Calculated properties

1. LuSF in Cmcm: PBEsol static dielectric constant ε_0 23.7
2. KTlS in P2₁/m: PBEsol static dielectric constant ε_0 11.4
3. chalcopyrite silver gallium sulfide in I-42d, +1.5% [001] uniaxial strain: PBEsol (remark: doubtful) static dielectric constant ε_0 10.3 [experiment: unstrained AgGaS2 (chalcopyrite, I-42d): static permittivity = 8.37]
4. Rb₂BaSn₂Te₄ in C2/m: PBEsol (remark: doubtful) static dielectric constant ε_0 16.3
5. ordered AlP₀.₄As₀.₆ in Imm2: PBEsol static dielectric constant ε_0 11.1
6. K₂Cd₂F₄BrCl in I4mm: r2SCAN static dielectric constant ε_0 5.3
7. ordered K₀.₇₅Na₀.₂₅Cl in Cmmm: PBEsol static dielectric constant ε_0 6.3
8. Na2BaSiSe4 in I-42m: PBEsol static dielectric constant ε_0 11.2